## BaMg5Sb4 in I-4m2
HSEsol results
computed energy gap: 1.15 eV

## double perovskite Ba₂MgTeO₆
HSEsol results
computed energy gap: 4.29 eV

## cesium thallium bismuth bromide CsTl₂BiBr₆ in P2₁/c
DFT-HSE06 results
computed energy gap: 3.82 eV

## Mg₈Ti₃SiO₁₆ in P4̄m2
DD-r2SCANH results
computed energy gap: 7.69 eV

## intermetallic IrBi₂ in Pnma
DFT-r2SCAN results
computed energy gap: 0.00 eV
expt.: IrBi2 (phase not stated): band gap = 0 eV (a metal, no gap)

## Rb₂LiAsO₄ in Cmc2₁
DFT-PBE results
computed energy gap: 3.65 eV

## CsLiCdTe2 in I-4m2
DFT-HSE06 results
computed energy gap: 2.36 eV

## CsLi2Bi in Pmmn
DFT-r2SCAN results
computed energy gap: 0.76 eV